hydroxylated m-HfO$_2$($\bar{1}$11) with terminal and bridging OH coverages of 2.3 and 2.3 nm⁻², Cl atom (in Cl3Ge; bonded to Ge, and to Hf of the surface; one of 2 alike) of reacted GeCl4 (split into Cl3Ge (on Hf and O) and Cl (on Hf)), coverage 0.76 per nm²; r2SCAN ΔSCF on r2SCAN+rVV10 geometries (remark: its lab check passed, but had no case like this; other products may be lower); Cl 2p3/2 binding energy (referenced to the vacuum level of the adsorbate-free surface, calibrated to one measured line): 203.75 eV